{"compound": "magnesium and niobium co-doped Hf0.5Zr0.5O2, monoclinic P21/c polymorph, 6.25% and 12.5% of cation sites respectively", "system": "stress-free, Hf13Zr13Nb4Mg2O64 SQS supercell, one configuration", "method": "DFT (LDA)", "remark": "not checked against measurements", "mean optical permittivity": 5.28}